Formula, System, Theory, Remark, Result
Si(100)-(2×1):Cl with one Cl on each dimer atom, "etch step (*Si)2(*SiCl)Si• + CH3Cl(g) → (*Si)2(*SiCl)SiCl + CH3(g) (the dangling bond taking Cl from CH3Cl), 1.18 nm^2 surface supercell", r²SCAN+rVV10, not checked against measurements, "E_ads before reaction (negative = bound) -0.27 eV; energy change of reaction, separated reactants to products after desorption -0.56 eV; ΔE_rxn (separated reactants → adsorbed products, before desorption) -0.67 eV; reaction energy of the product desorption step 0.11 eV"
α-cristobalite SiO2(101) with single silanols (one OH per surface Si) at 4.9 per nm², "reaction Al-O-H* + Hf(NMe2)4 → Al-O-Hf(NMe2)3* + HNMe2 (next cycle's ligand exchange; following O-H* + AlMe3 → O-AlMe2* + CH4 and then O-AlMe2* + H2O → O-AlMe(OH)* + CH4 and then O-AlMe(OH)* + H2O → O-Al(OH)2* + CH4; the grafted Al is bonded to one O and one OH of the surface), periodic surface cell, 1.63 nm²", r²SCAN+rVV10, not checked against measurements, "E_ads before reaction (negative = bound) -2.14 eV; best-site reaction energy including product desorption, from separated reactants to separated products (best of the sites found) -1.75 eV"
bare amorphous HfO2, "etch step NF3(g) → 2 F (each on 1 Hf) + NF (on 1 O) (NF3 breaking its N-F bond), 1.19 nm² cell", r²SCAN+rVV10, not checked against measurements; one patch of a glass that a learned potential made, E_ads before reaction (negative = bound) -0.60 eV; ΔE_rxn (separated reactants → product) -5.05 eV
otherwise H-saturated Si(001)(2×1), "reaction Si3H8(g) → Si2H5* + SiH3* (dissociative adsorption) at neighbouring atoms of two dimers in one row (bare Ge and bare Ge), periodic surface cell, 2.36 nm²", HSE06-D3(BJ)//r²SCAN+rVV10, not checked against measurements, "E_ads before reaction (negative = bound) -0.79 eV; reaction energy ΔE, separated reactants → product -2.68 eV"
β-ZrF4(100), "ligand transfer F* + CCl4 → Cl* + CFCl3, which hands Cl to a top Zr atom (originally bonded to 6 F), 1.54 nm² cell", ωB97M-V//r²SCAN+rVV10, not checked against measurements, "E_ads before reaction (negative = bound) -0.54 eV; energy change of reaction, separated reactants to products after desorption 0.06 eV; ΔE_rxn (separated reactants → adsorbed products, before desorption) -0.14 eV; reaction energy of the product desorption step 0.20 eV"
clean Ge(111)-(2×2) with adatoms, "reaction Si2H6(g) → Si2H5* + H* (dissociative adsorption; Si2H5 goes to the Ge rest atom and H to the Ge adatom) at an adatom and the nearest rest atom (bare Ge and bare Ge), periodic surface cell, 1.66 nm²", r²SCAN+rVV10, not checked against measurements, "E_ads before reaction (negative = bound) -0.36 eV; reaction energy ΔE, separated reactants → product -1.06 eV"
clean (001)-oriented Si0.25Ge0.75 surface with a 2×1 surface unit cell, "reaction SiH2Cl2(g) → SiHCl2* + H* (dissociative adsorption) at the two atoms of one dimer (bare Si and bare Si), periodic surface cell, 2.51 nm²", HSE06-D3(BJ)//r²SCAN+rVV10, not checked against measurements; one random arrangement of the alloy, "E_ads before reaction (negative = bound) -0.58 eV; reaction energy ΔE, separated reactants → product -2.45 eV"
bare GaN(10-10), "etch step *GaCl + Cl2(g) → *GaCl-Cl + Cl (on 1 N) (Cl2 splitting its Cl-Cl bond; once the site has reacted with 1 Cl2), 0.99 nm² cell", r²SCAN+rVV10, not checked against measurements, E_ads before reaction (negative = bound) -0.82 eV
HfF4(100) surface with one added formula unit of HfF4, "ligand transfer F* + AlCl(CH3)2 → Cl* + AlF(CH3)2, which hands Cl to the added Hf atom (originally bonded to 6 F), 1.52 nm^2 surface supercell", RPBE//r²SCAN+rVV10, not checked against measurements, "E_ads before reaction (negative = bound) -0.74 eV; energy change of reaction, separated reactants to products after desorption 0.14 eV; ΔE_rxn (separated reactants → adsorbed products, before desorption) -0.74 eV; reaction energy of the product desorption step 0.88 eV"
(0001)-oriented beta-Si3N4 with surface concentrations of 6.0 NH2/nm2 and 6.0 NH/nm2, "reaction N-H* + SiH2Cl2 → N-SiHCl2* + H2 (first ligand exchange), slab area 1.50 nm² per cell", HSE06-D3(BJ)//r²SCAN+rVV10 with a CCSD(T) cluster correction, not checked against measurements, adsorption energy E_ads of the reactant (negative = exothermic) -0.62 eV
H-covered AlN(000-1), "reaction Al(CH3)3(g) + H* → Al(CH3)2* + CH4(g) (exchange with a surface group; the molecule's C atom bonds to the surface group's H atom, and the rest of the molecule stays on the surface) at a surface N atom, H on three top atoms in four, 1.00 nm² cell", rev-vdW-DF2//r²SCAN+rVV10, not checked against measurements, "E_ads before reaction (negative = bound) -2.02 eV; energy change on going from the separated reactants to the separated products -1.57 eV; ΔE_rxn from the separated reactants to the adsorbed products, prior to desorption -1.75 eV; E_des (product) 0.18 eV"